Calculations on an O atom (bonded to 1 In, 1 Ga and 1 Zn; 2.57 Å from the defect) at interstitial H (charge -1; as a hydroxyl; nearest metals Zn at 2.5 Å, Ga at 2.5 Å, In at 2.6 Å, In at 2.7 Å and Zn at 3.0 Å) in a-InGaZnO₄ (low density, 5.24 g/cc) with LAK on r2SCAN geometries (remark: such values missed their lab check; a learned potential made the glass; metals trap two of the electrons, and in HSE06 such forms are almost never as stable as charge +1; includes a lasting rearrangement of the glass) yield a quadrupole coupling C_Q of ¹⁷O of 3.25 MHz.
With r2SCAN+rVV10, we obtain for a C atom (in C3H9O3Si; bonded to 3 H and Si; one of 2 alike) of the adsorbed product of the step O-SiMe3* + O3 → O-SiMe2(OOOMe)* (earlier: SiMe3(NMe2) binds at O-H and loses NMe2 as HNMe2) on (101) surface of α-cristobalite SiO₂ with a single-silanol density of 4.9 nm⁻² (adsorbed at a surface density of 0.61 × 10¹⁴ per cm²) (remark: the product may have lower forms) a bond length C-H of 1.09 Å, a bond length C-Si of 1.84 Å and a height above the adsorbate-free surface's top heavy atom of 1.4 Å.
With r2SCAN+rVV10, we obtain for one Cr atom on free-standing pristine monolayer 1H-MoTe2 (at the transition state for passing through) (remark: the top is a crossing of two electronic states) a distance from the sheet's mid-plane of 1.63 Å, a Bader charge of Cr of 0.58 e, a Hirshfeld moment of Cr of 3.57 μB, a net spin moment of 4 μB, a shortest Cr-Te distance of 2.45 Å and a shortest Cr-Mo distance of 2.69 Å.
Calculations on Coᵢ in cubic BAs (No. 216) with r2SCAN with HSE06 band edges (remark: a lower state may be missing; less sure for a partly filled d or f shell) yield a transition level above valence band (+1/0) of 0.97 eV, a transition level below conduction band (+1/0) of 0.86 eV, a transition level above valence band (0/-1) of 1.58 eV and a transition level below conduction band (0/-1) of 0.25 eV.
Calculations on an N atom (bonded to 2 C and Si, and to Ru of the surface) of intact adsorbed SiMe3(NEt2) on uncovered (0001) face of ruthenium (adsorbed at a surface density of 0.99 × 10¹⁴ per cm²) with PBEsol ΔSCF on r2SCAN+rVV10 geometries (remark: its lab check passed, but had no case like this) yield a core-level N 1s binding energy (from the Fermi level, calibrated to one measured line) of 399.14 eV.
Calculations on the 180° domain wall on (31-40) in wurtzite GaN (an IDB* with a kink every 3½ cells, whose step moves those kinks) with LDA on r2SCAN+rVV10 geometries (remark: not checked against measurements) yield a wall energy of 388.1 mJ/m² and a barrier for the whole wall to move one step of 156.9 mJ/m².
Calculations on the gas-phase dissociative ionization e⁻ + InMeI2 → InI2 + CH3⁺ + 2 e⁻ with PBE0-D3(BJ)//ωB97X-D3(BJ) (remark: not checked against measurements) yield a thermochemical threshold energy at 0 K of 12.39 eV.
Calculations on Ru(CO)5 adsorbed on Ru/Si-terminated CsCl-type RuSi(110) with optB88-vdW//rev-vdW-DF2 (remark: the same calculation in rev-vdW-DF2 missed its lab check) yield an adsorption energy (negative if bound) of -2.01 eV and a formation energy (against Ru(s), CH4(g), H2O(g) and H2(g)) of 7.82 eV.
Calculations on CH2CHCHCH2 adsorbed on Rh(111) with RPBE//rev-vdW-DF2 (remark: the same calculation in rev-vdW-DF2 missed its lab check on binding energies) yield a harmonic free energy of adsorption at 10 Pa (200 °C) of 0.37 eV, a harmonic free energy of adsorption at 10 Pa (300 °C) of 0.65 eV and a harmonic free energy of adsorption at 10 Pa (400 °C) of 0.93 eV.
Calculations on CH₃CHC adsorbed on Si-terminated IrSi(011) (axes b < a < c) with rev-vdW-DF2 yield a net Bader charge on the adsorbate of -0.62 e, a work function change on adsorption (one adsorbate per 1.57 nm²) of -0.27 eV and a highest harmonic wavenumber of the adsorbate of 3013 cm-1.
With r2SCAN+rVV10, we obtain for Gd-substituted m-phase HfO₂ (P21/c) with a Gd cation fraction of 6.25% and a compensating O-vacancy fraction of 1.56% (εxx = εyy = +2% referred to the polar phase's (001) plane, this phase's own lowest-energy orientation, one SQS realization, Hf₃₀Gd₂O₆₃) a density of 9.915 g/cm³ and an effective polar phonon frequency of 340 cm-1.
With transition-state theory on ωB97M-V//r2SCAN+rVV10, we obtain for butanethiol adsorbed on Cl-terminated monoclinic HfO₂(1̄11) (2.3 terminal and 6.9 bridging Cl nm⁻²) (1.31 nm² periodic slab model) (remark: not checked against measurements; includes the strain of a crowded layer) a Arrhenius activation energy of molecular desorption (250 °C) of 0.49 eV, a log10 of the rate constant of molecular desorption in s⁻¹ (150 °C) of 11.1, a log10 of the rate constant of molecular desorption in s⁻¹ (250 °C) of 12.2 and a log10 of the rate constant of molecular desorption in s⁻¹ (350 °C) of 12.9.
With rev-vdW-DF2//r2SCAN+rVV10, we obtain for the etch step *TiI + *I → TiI2(g) (the Ti is an adatom, and takes I from the terrace) on (0001) surface of titanium carrying 0.8 I per nm² on the terrace (in-plane supercell area: 1.19 nm2) (remark: not checked against measurements; its electronic state is in doubt; r2SCAN+rVV10's magnetism here may be an artefact) a reaction energy (to the adsorbed products, before desorption) of -0.01 eV.
Calculations on Sc_Al in α-Al₂O₃ (1e20 neutral defects per cm³ at 300 K, in the relaxation time approximation) with r2SCAN + T-matrix and Boltzmann transport (remark: this method missed its lab check) yield a phonon frequency (below which 50% of the heat is carried) of 4.5 THz and a phonon mean free path (below which 50% of the heat is carried) of 58 nm.
Calculations on hydrogen interstitial (H_i) in a-In-Ga-Zn-O with In:Ga:Zn = 4:1:1 (mean over samples) with HSE06 (relaxed in HSE06) + transition-state theory with r2SCAN prefactors (remark: a learned potential made the glass; the activation energy is too high, to judge by measurements) yield a log10 of the defect's diffusivity in cm²/s (at 100 °C, Fermi level at the conduction band minimum, with trapping at charge -1) of -19.4, a log10 of the defect's diffusivity in cm²/s (at 200 °C, Fermi level at the conduction band minimum, with trapping at charge -1) of -15.5, a log10 of the defect's diffusivity in cm²/s (at 300 °C, Fermi level at the conduction band minimum, with trapping at charge -1) of -13.0 and a log10 of the defect's diffusivity in cm²/s (at 400 °C, Fermi level at the conduction band minimum, with trapping at charge -1) of -11.3.
Calculations on the reaction Cu(dmap)2* → Cu(CH3N(CH3)CH2C(CH3)O)(dmap)* + H* on Al-terminated θ-CuAl2(001) precovered with 21.9 Cu per nm² (1.83 nm² cell, dmap: 1-dimethylamino-2-propoxide) with harmonic transition-state theory on rev-vdW-DF2 (remark: this method missed its lab check on clean surfaces' barriers; the layer has a lower arrangement that the search missed; the barrier may be far too high, as the path may not begin at the reactant's lowest pose; the surface itself rearranges; the layer rearranges into a lower form than its reference; the layer is metastable; may be too fast, as any rise to the separated fragments isn't counted) yield a log10 of the reaction probability per collision from the gas (300 °C) of 0.0.